Calculated properties

| Formula | Space group | System | Functional | Remark | Result |
|---|---|---|---|---|---|
| NiGa2S4 | C2/m | -4.5% uniaxial strain along [010] | hybrid DFT (HSE06) | - | max. atomic spin moment m_s 1.541 μB |
| tetragonal HgMn₄SeTe₄ | I4̄ | keeping the Cd₄HgSeTe₄ lattice | DFT-PBEsol | - | density of states N(E) averaged over approximately E_F ± 0.2 eV 0.138 states/eV per atom; spin polarisation of the electronic states near the Fermi level -48.17 %; max. atomic spin moment m_s 4.442 μB |
| tetragonal PdPt₆Ti | P4/mmm | biaxial ε_∥ = -1%, (001) plane | MACE-MPA-0 (machine-learned potential) | without LO-TO splitting | highest optical phonon frequency at Γ 195 cm⁻¹ |
| rhombohedral GaNi₃Zn₃ | R3̄m | - | DFT-PBEsol | doubtful | density of states N(E) averaged over approximately E_F ± 0.2 eV 0.342 states/eV per atom |
| rhombohedral Hf₃S | R3̄c | - | rev-vdW-DF2 | - | density of states N(E) averaged over approximately E_F ± 0.2 eV 0.676 states/eV per atom |
| PtNiGe2Si2 | R-3m | -1.2% uniaxial strain along [0001] | MACE-MPA-0 (machine-learned potential) | - | strain energy per atom 0.632 meV per atom; uniaxial stress (+ tensile, − compressive) -1.006 GPa |
| cubic CoFeNbSi | F4̄3m | - | vdW-DF-cx | - | formation energy from the elements -0.42 eV/atom |
| GaSbS2 | P2/c | - | hybrid DFT (HSE06) | - | formation energy from the elements -0.39 eV/atom |